Cd3 Se2 Te2 Zn1 (space group Pmm2), neutral tellurium vacancy defect (Vac$_\text{Te}$) (next to 2 Cd and 2 Zn), 32-atom cell / DD-RSH-CAM / calculated widest gap near the Fermi level 1.780 eV / calculated gap between filled and empty levels 1.780 eV